Calculations on Zn<sub>3</sub>STe<sub>2</sub> (space group P3m1) with GGA-PBEsol yield a lattice parameter a of 4.125 Å and a cell length c of 20.33 Å.

Calculations on a (11-20)-oriented surface of hexagonal NiSb (5.9 Å film) with GGA-PBEsol yield a work function φ of 4.63 eV.

Calculations on a (110)-oriented surface of ordered Hf<sub>0.5</sub>Zr<sub>0.5</sub>N (space group P4/mmm) (11.3 Å film) with GGA-PBEsol yield a mean distance to the closest neighbouring atom of 2.218 Å, a height difference between the highest and lowest nuclei in the film of 9.246 Å and a minimum atomic pair distance r<sub>min</sub> of 2.145 Å.

Calculations on a Ta<sub>i</sub><sup>0</sup> center in TaNbSi<sub>2</sub>C<sub>4</sub> (space group P3m1) (32-atom cell, from the pure elements) with GGA-PBE (remark: doubtful: it includes the strain energy of another functional's geometry) yield a ΔE<sub>f</sub> of 2.17 eV.

With PET-MAD-S 1.6 (machine-learned potential), we obtain for a (11-20)-oriented surface of HgZn<sub>2</sub>SeTe<sub>2</sub> (space group P3m1) (6.4 Å film) a surface formation energy of 0.26 J m-2.

With GGA-PBE, we obtain for Hf3ZrO8 (space group Immm) a hole effective mass m<sub>h</sub>* harmonically averaged over directions of 2.012 m_0, an arithmetic mean of the Voigt and Reuss shear moduli of 101.0 GPa, a VRH-averaged elastic modulus E of 260.9 GPa, a ν<sub>VRH</sub> of 0.292 and a longitudinal acoustic velocity (polycrystalline average) of 6.485 km/s.

Calculations on a two-dimensional structure of ZrTi<sub>2</sub>SnS<sub>8</sub> (space group P2) (2 layers) with DFT-LDA (remark: doubtful: the cells may differ in a second way, such as a distortion that only some of them made, so their differences needn't come from the stated change) yield an IP of 6.34 eV.

With PET-OMAD-S (machine-learned potential), we obtain for HfSiC<sub>2</sub> (space group P3m1) a C44 of 34.82 GPa, a ν<sub>VRH</sub> of 0.354, a longitudinal acoustic velocity (polycrystalline average) of 5.693 km/s, an aggregate shear-wave velocity V<sub>S</sub> of 2.708 km/s and a Debye temperature derived from elastic moduli of 385.4 K.

Calculations on a two-dimensional structure of 3R-MoSSe (space group R3m) (3 layers) with PBE+D3(BJ) (remark: doubtful) yield an IP of 5.77 eV.

Calculations on a (001) film of Na2CuInP2 (about 7 Å thick, with Hg for the outermost Na) with GGA-PBE yield a mean distance to the closest neighbouring atom of 2.827 Å, a distance between the outermost atomic planes of 6.224 Å and a shortest interatomic distance between a substituted site and the remainder of the film of 3.314 Å.

With PBEsol+D3(BJ), we obtain for a two-dimensional structure of ordered GaSe<sub>0.5</sub>S<sub>0.5</sub> (space group R3m) (2 layers) (remark: doubtful) an EA of 3.88 eV.

Calculations on a V<sub>Sn</sub><sup>0</sup> center (site 3 of 4) in Sn<sub>4</sub>GeS<sub>3</sub>Te<sub>2</sub> (space group Cm) (30-atom cell, from the pure elements) with r2SCAN meta-GGA (remark: doubtful: it includes the strain energy of another functional's geometry) yield a ΔE<sub>f</sub> of 0.03 eV.

With rigid-ion Morse (force field), we obtain for a (100)-oriented surface of ordered Zr<sub>0.5</sub>Ti<sub>0.5</sub>O<sub>2</sub> (space group Pmn2<sub>1</sub>) (3.9 Å film) a surface formation energy of 0.83 J m-2.

With GGA-PBEsol, we obtain for a (111)-oriented surface of fluorite-type NiSi<sub>2</sub> (18.7 Å film) a work function φ of 4.57 eV. When NiSi2 (Fm-3m) is measured, the work function is 5.03 eV.

With GGA-PBEsol, we obtain for a (110)-oriented surface of TiCuAl<sub>2</sub> (space group P4/mmm) (6.0 Å film) a work function φ of 4.31 eV.

Calculations on Ga<sub>3</sub>Te<sub>2</sub>Se (space group C2/m) with PBE+D3(BJ) yield a V/N of 28.1 Å3/atom.

With GGA-PBE, we obtain for a (11-20)-oriented surface of Si<sub>2</sub>CGe (space group P3m1) (3.5 Å film) an IP of 4.48 eV.

Calculations on Na2TaNbO6 (space group R3) with SevenNet-l3i5 (machine-learned potential) yield a ΔE<sub>f</sub> of -2.53 eV atom⁻¹.

Calculations on a V<sub>Br</sub><sup>0</sup> center (4-fold site) in RbAuIBr<sub>2</sub> (space group P-1) (30-atom cell, from the pure elements) with GGA-PBE (remark: doubtful: it includes the strain energy of another functional's geometry) yield a ΔE<sub>f</sub> of 1.46 eV.

With HSE06 hybrid DFT, we obtain for a (11-20)-oriented surface of ordered In<sub>0.5</sub>Ga<sub>0.5</sub>Sb (space group P3m1) (8.9 Å film) an EA of 3.63 eV.

Calculations on Sn<sub>2</sub>SiGeO<sub>8</sub> (space group P1) with PBE+D3 yield a V/N of 17.9 Å3/atom.

With rSCAN, we obtain for the (11-20) surface of Al2NP (space group R3m) (5.2 Å film) an IP of 5.46 eV.

Calculations on a (001)-oriented surface of NiS (space group Fm-3m) (14.0 Å film) with PET-OMat-S (machine-learned potential) yield a surface formation energy of 0.19 J m-2.

With r2SCAN meta-GGA, we obtain for the (10-10) surface of MnPdGe (space group P-62m) (16.3 Å film) a total magnetic moment per atom of 1.24 μ_B/atom.

Calculations on a S<sub>Br</sub> center in ordered CsCl<sub>0.5</sub>Br<sub>0.5</sub> (space group P4/mmm) (under +1.2% of biaxial strain in the (001) plane, 1 in 8) with MACE-MPA-0 (machine-learned potential) yield a substitution energy of 2.85 eV.

Calculations on CoNiGe<sub>2</sub>Si<sub>2</sub> (space group R3m) with GGA-PBEsol yield a density of states within about 0.2 eV of the Fermi energy of 0.204 states/eV per atom.

With vdW-DF-C09, we obtain for a V<sub>In</sub><sup>0</sup> center (site 1 of 2) in epsilon-InSe (32-atom cell) (remark: doubtful: the moment doesn't fit the electron count, so bands are partly filled on this k-mesh) a total magnetic moment per cell of 0.512 μ_B and a maximum local spin moment of 0.052 μ_B.

With PBE0@PBE, we obtain for a (100)-oriented surface of TeSe<sub>5</sub> (space group C2) (15.8 Å film) a calculated minimum direct band gap of 1.656 eV.

With GGA-PBE, we obtain for a (0001)-oriented surface of α-Zr (15.4 Å film) a surface formation energy of 1.60 J m-2. As measured, Zr (α (hcp), P63/mmc) has a mean surface energy of 1.9 J/m².

With GGA-PBE, we obtain for Mg<sub>3</sub>SnSe<sub>4</sub> (space group Pm-3m) a calculated energy gap of 0.00 eV.

With GGA-PBE, we obtain for the (001) surface of Nb2MnSi6 (space group C222) (13.1 Å film) a density of states within about 0.2 eV of the Fermi energy of 0.511 states/eV per atom, a spin polarization ratio near the Fermi energy of -2.10 % and a maximum local spin moment of 0.689 μ_B.

With GGA-PBE, we obtain for Mg substituting for Li in RbLi2H3 (space group P-3m1) (12.5% Mg) a lattice parameter a of 3.318 Å, a cell length c of 8.564 Å, a ⟨d⟩ from the doped site to its 6 NNs of 2.077 Å and a ΔV<sub>atom</sub>/V<sub>atom</sub> of 0.314 %.